DFT results

[r2SCAN] AuCs5O2Se in P4/mmm, neutral Se_Au center, pure-element reservoirs, 36-atom supercell: E_form = 0.26 eV